Calculated properties

## monoclinic HfO2 (space group P21/c, #14), Sc_Hf, charge 0, spin 1/2, about C1 symmetry, nucleus: Hf with 7 O at 2.04 to 2.23 Å, 2.23 Å from the atom with the most spin
r2SCAN on HSE06 geometries results
remark: a lower, rearranged state exists
N↑ − N↓ in the atom's Voronoi cell: -0.012 electrons

## zinc-blende GaP, V_P, charge 0, spin 1/2, about Cs symmetry, nucleus: Ga with 3 P at 2.38 to 2.48 Å, 3.64 Å from the atom with the most spin
DD-PBE0 on HSE06 geometries results
remark: this charge is never the stable one
N↑ − N↓ in the atom's Voronoi cell: 0.126 electrons

## diamond-cubic Ge, (V_Ge + B_Ge) complex, at the measured lattice, charge 0, spin 1/2, about Cs symmetry, nucleus: Ge with 4 Ge at 2.44 to 2.47 Å, 4.11 Å from the atom with the most spin, mean of 2 alike
r2SCAN on HSE06 geometries results
remark: sensitive to the k-mesh
N↑ − N↓ in the atom's Voronoi cell: 0.037 electrons

## beta-Si3N4, (V_N + Ge_Si) complex, charge -2, spin 1/2, on the N site with 3 Si at a mean 1.74 Å, about Cs symmetry, nucleus: Si with 3 N at 1.75 to 1.80 Å and 1 Ge at 2.43 Å, 2.43 Å from the atom with the most spin, mean of 2 alike
DD-PBE0 on HSE06 geometries results
N↑ − N↓ in the atom's Voronoi cell: 0.118 electrons

## alpha-quartz SiO2 (space group P3221, #154), Nb_Si, charge 0, spin 1/2, about C2 symmetry, nucleus: Si with 4 O at 1.61 Å, 3.22 Å from the atom with the most spin, mean of 2 alike
r2SCAN on HSE06 geometries results
N↑ − N↓ in the atom's Voronoi cell: 0.002 electrons

## diamond cubic Si (space group Fd-3m), In on Si's site next to interstitial Fe, charge 0, spin 3/2, about C2v symmetry, nucleus: Si with 4 Si at 2.34 to 2.41 Å and 1 Fe at 2.78 Å, 2.78 Å from the atom with the most spin, mean of 4 alike
PBEsol on HSE06 geometries results
N↑ − N↓ in the atom's Voronoi cell: 0.002 electrons

## rutile SnO2, Al_Sn, charge +1, spin 1, about C1 symmetry, nucleus: Sn with 6 O at 2.06 to 2.11 Å, 3.64 Å from the atom with the most spin, mean of 2 alike
DD-PBE0 on HSE06 geometries results
N↑ − N↓ in the atom's Voronoi cell: -0.001 electrons

## sinoite (Si2N2O), Al_Si, charge +1, spin 1, about C1 symmetry, nucleus: Si with 1 O at 1.61 Å and 3 N at 1.70 to 1.76 Å, 1.76 Å from the atom with the most spin
DD-PBE0 on HSE06 geometries results
N↑ − N↓ in the atom's Voronoi cell: -0.006 electrons

## HfZrO4 (space group Pc), Ge on Hf's site, polar orthorhombic phase, Hf and Zr in alternate (001) planes, charge -1, spin 1/2, about C1 symmetry, nucleus: Ge with 3 O at 1.85 to 1.93 Å, part of the defect and with the most spin
DD-PBE0 on HSE06 geometries results
remark: this charge is never the stable one
N↑ − N↓ in the atom's Voronoi cell: 0.463 electrons

## 4H-SiC (space group P63mc), F on C's site next to a vacancy of C, 4H polytype, charge +2, spin 1/2, on the quasi-cubic site of C and the quasi-cubic site of C, about C1 symmetry, nucleus: Si with 2 C at 2.01 to 2.04 Å and 3 Si at 2.35 to 2.65 Å, 2.65 Å from the atom with the most spin
DD-PBE0 on HSE06 geometries results
N↑ − N↓ in the atom's Voronoi cell: 0.104 electrons

## c-In2O3, (Si_In + N_O) complex, charge +3, spin 1/2, on the In site with 6 O at a mean 2.19 Å, about C1 symmetry, nucleus: Si with 4 O at 1.73 to 1.82 Å and 1 N at 1.79 Å, part of the defect, 1.79 Å from the atom with the most spin
PBEsol on HSE06 geometries results
N↑ − N↓ in the atom's Voronoi cell: 0.002 electrons

## A-La2O3, C_La, charge +3, spin 1, about C1 symmetry, nucleus: La with 7 O at 2.32 to 2.70 Å, 2.7 Å from the atom with the most spin
r2SCAN on HSE06 geometries results
remark: a lower, rearranged state exists; not fully relaxed
N↑ − N↓ in the atom's Voronoi cell: 0.011 electrons